DFT results

## InGaZnO4 with an amorphous structure, Zn atom (bonded to 5 O at 1.94 to 2.16 Å), defect-free, melt-quenched sample 2
r²SCAN with semicore states results
remark: such values missed their lab check; a learned potential made the glass
nuclear quadrupole coupling constant C_Q of ⁶⁷Zn: -20.2 MHz

## amorphous oxide of Ga and Zn in the atomic ratio 1:5, Zn atom (bonded to 5 O; to 4 O without the defect; 3.83 Å from the defect) at an O vacancy holding one H (charge -1; as H on metal; the missing O was bonded to 4 Zn; nearest metals Zn at 1.8 Å, Zn at 1.8 Å, Zn at 2.2 Å, Zn at 2.7 Å and Zn at 3.3 Å)
HSE06 on r²SCAN geometries results
remark: such values missed their lab check; a learned potential made the glass; metals trap two of the electrons, and in HSE06 such forms are almost never as stable as charge +1
nuclear quadrupole coupling constant C_Q of ⁶⁷Zn: 21.8 MHz

## amorphous oxide of In and Zn in the atomic ratio 1:3, Zn atom (neighbours O at 1.97, 1.98 and 2.03 Å; H at 1.68 Å; nearest metal Zn at 2.91 Å; 1.68 Å from the defect) at an O vacancy holding one H (charge +1; as H on metal; the missing O was bonded to 1 In and 3 Zn; nearest metals Zn at 2.0 Å, Zn at 2.0 Å, In at 2.4 Å, Zn at 2.4 Å and Zn at 3.2 Å)
HSE06 on r²SCAN geometries results
remark: such values missed their lab check; a learned potential made the glass
nuclear quadrupole coupling constant C_Q of ⁶⁷Zn: 12.5 MHz
asymmetry parameter of the nuclear quadrupole interaction: 0.33

## amorphous In-Zn oxide (In:Zn = 1:5), Zn atom (with a share of the trapped electrons; neighbours O at 1.90 and 2.08 Å; nearest metal Zn at 2.73 Å; 2.59 Å from the defect) at an O vacancy holding one H (charge -1; as H on metal; the missing O was bonded to 4 Zn; nearest metals Zn at 1.8 Å, Zn at 1.9 Å, Zn at 2.4 Å, Zn at 2.6 Å and Zn at 3.2 Å)
r²SCAN results
remark: such values missed their lab check; a learned potential made the glass; it may ionize in a larger cell; metals trap two of the electrons, and in HSE06 such forms are almost never as stable as charge +1; the sign means little, as η is near 1
nuclear quadrupole coupling constant C_Q of ⁶⁷Zn: 36.0 MHz
asymmetry parameter of the nuclear quadrupole interaction: 0.84

## In-Ga-Zn oxide (amorphous, 2:1:1 metal atomic ratio), Zn atom (bonded to 4 O at 1.92 to 2.06 Å), defect-free, melt-quenched sample 2
HSE06 on r²SCAN geometries results
remark: such values missed their lab check; a learned potential made the glass
nuclear quadrupole coupling constant C_Q of ⁶⁷Zn: -15.7 MHz

## amorphous In-Ga-Zn oxide (In:Ga:Zn = 1:3:2), Zn atom (bonded to 4 O at 1.92 to 2.06 Å) (the higher in coupling of 2 such), defect-free, quenched sample 3
r²SCAN with semicore states results
remark: such values missed their lab check; a learned potential made the glass
nuclear quadrupole coupling constant C_Q of ⁶⁷Zn: 33.7 MHz

## In-Ga-Zn oxide (amorphous, 2:1:2 metal atomic ratio), Zn atom (neighbours O at 1.93, 1.96, 2.03 and 2.06 Å; nearest metal Zn at 2.97 Å; 2.26 Å from the defect) at an O vacancy (charge +2; the missing O was bonded to 1 In, 1 Ga and 1 Zn; nearest metals Zn at 2.3 Å, Ga at 2.7 Å, In at 3.0 Å, In at 3.1 Å and Ga at 3.4 Å)
HSE06 on r²SCAN geometries results
remark: such values missed their lab check; a learned potential made the glass
nuclear quadrupole coupling constant C_Q of ⁶⁷Zn: -21.7 MHz
asymmetry parameter of the nuclear quadrupole interaction: 0.46

## In-Ga-Zn oxide (amorphous, 2:2:1 metal atomic ratio), Zn atom (bonded to 4 O at 1.91 to 2.08 Å) (the highest in coupling of 3 such), defect-free, melt-quenched sample 1
r²SCAN with semicore states results
remark: such values missed their lab check; a learned potential made the glass
nuclear quadrupole coupling constant C_Q of ⁶⁷Zn: 27.1 MHz

## In-Ga-Zn oxide (amorphous, 1:1:2 metal atomic ratio), Zn atom (bonded to 4 O; 3.64 Å from the defect) at an O vacancy holding one H (charge +1; as H on metal; the missing O was bonded to 2 Ga and 1 Zn; nearest metals Ga at 1.7 Å, Ga at 1.9 Å, Zn at 2.0 Å, In at 3.2 Å and Zn at 3.4 Å)
HSE06 on r²SCAN geometries results
remark: such values missed their lab check; a learned potential made the glass
nuclear quadrupole coupling constant C_Q of ⁶⁷Zn: 12.8 MHz

## amorphous In-Ga-Zn oxide (In:Ga:Zn = 1:1:4), Zn atom (bonded to 4 O at 1.95 to 2.03 Å), defect-free, quenched sample 1
LAK on r²SCAN geometries results
remark: such values missed their lab check; a learned potential made the glass; the sign means little, as η is near 1
nuclear quadrupole coupling constant C_Q of ⁶⁷Zn: -16.3 MHz

## amorphous In-Ga-Zn oxide (In:Ga:Zn = 3:1:2), Zn atom (neighbours O at 1.99, 2.05, 2.05 and 2.14 Å; H at 1.82 Å; nearest metal In at 2.74 Å; 1.82 Å from the defect) at interstitial H (charge -1; as H on metal; nearest metals Zn at 1.8 Å, In at 1.9 Å, In at 2.8 Å, Zn at 3.1 Å and Ga at 3.3 Å)
HSE06 on r²SCAN geometries results
remark: such values missed their lab check; a learned potential made the glass; usually not the lowest form at this charge
nuclear quadrupole coupling constant C_Q of ⁶⁷Zn: -10.6 MHz
asymmetry parameter of the nuclear quadrupole interaction: 0.84

## In-Ga-Zn oxide (amorphous, 5:1:3 metal atomic ratio), Zn atom (bonded to 4 O; 3.31 Å from the defect) at an O vacancy holding one H (charge -1; as H on metal; the missing O was bonded to 2 In, 1 Ga and 1 Zn; nearest metals Ga at 2.0 Å, In at 2.2 Å, In at 2.2 Å, Zn at 2.3 Å and In at 3.4 Å)
LAK on r²SCAN geometries results
remark: such values missed their lab check; a learned potential made the glass; it may ionize in a larger cell; metals trap two of the electrons, and in HSE06 such forms are almost never as stable as charge +1; the sign means little, as η is near 1
nuclear quadrupole coupling constant C_Q of ⁶⁷Zn: -16.4 MHz

## amorphous oxide of In and Zn in the atomic ratio 1:2, Zn atom (bonded to 4 O; 3.70 Å from the defect) at an O vacancy (charge 0; the missing O was bonded to 3 In and 1 Zn; nearest metals In at 1.2 Å, Zn at 2.1 Å, In at 2.3 Å, In at 3.1 Å and In at 3.2 Å)
HSE06 on r²SCAN geometries results
remark: such values missed their lab check; a learned potential made the glass; the structure isn't a minimum in HSE06
nuclear quadrupole coupling constant C_Q of ⁶⁷Zn: 29.5 MHz

## amorphous oxide of Ga and Zn in the atomic ratio 1:2, Zn atom (neighbours O at 1.85, 1.94 and 2.09 Å; H at 1.83 Å; nearest metal Zn at 2.69 Å; 1.83 Å from the defect) at an O vacancy holding two H (charge +2; as one H on metal and a hydroxyl; the missing O was bonded to 1 Ga and 3 Zn; nearest metals Ga at 1.9 Å, Zn at 1.9 Å, Zn at 2.1 Å, Zn at 2.8 Å and Zn at 3.3 Å)
r²SCAN results
remark: such values missed their lab check; a learned potential made the glass
nuclear quadrupole coupling constant C_Q of ⁶⁷Zn: -35.4 MHz
asymmetry parameter of the nuclear quadrupole interaction: 0.40

## In-Ga-Zn oxide (amorphous, 3:1:1 metal atomic ratio), Zn atom (bonded to 4 O; 3.78 Å from the defect) at interstitial H (charge -1; as a hydroxyl; nearest metals Zn at 2.3 Å, Zn at 2.4 Å, Ga at 2.5 Å, Ga at 2.6 Å and In at 2.6 Å)
LAK on r²SCAN geometries results
remark: such values missed their lab check; a learned potential made the glass; it may ionize in a larger cell; metals trap two of the electrons, and in HSE06 such forms are almost never as stable as charge +1
nuclear quadrupole coupling constant C_Q of ⁶⁷Zn: 9.5 MHz

## In-Ga-Zn oxide (amorphous, 5:1:6 metal atomic ratio), Zn atom (bonded to 5 O at 1.95 to 2.13 Å), defect-free, melt-quenched sample 1
r²SCAN results
remark: such values missed their lab check; a learned potential made the glass
nuclear quadrupole coupling constant C_Q of ⁶⁷Zn: 14.0 MHz
asymmetry parameter of the nuclear quadrupole interaction: 0.31

## In-Ga-Zn oxide (amorphous, 1:3:6 metal atomic ratio), Zn atom (bonded to 4 O; to 5 O without the defect; 1.87 Å from the defect) at an O vacancy (charge 0; the missing O was bonded to 4 Zn; nearest metals Zn at 1.6 Å, Zn at 1.7 Å, Zn at 1.8 Å, Zn at 1.9 Å and Zn at 2.7 Å)
LAK on r²SCAN geometries results
remark: such values missed their lab check; a learned potential made the glass
nuclear quadrupole coupling constant C_Q of ⁶⁷Zn: -14.7 MHz

## In-Ga-Zn oxide (amorphous, 2:3:1 metal atomic ratio), Zn atom (bonded to 4 O at 1.94 to 2.05 Å), defect-free, melt-quenched sample 1
r²SCAN results
remark: such values missed their lab check; a learned potential made the glass
nuclear quadrupole coupling constant C_Q of ⁶⁷Zn: 30.3 MHz
asymmetry parameter of the nuclear quadrupole interaction: 0.52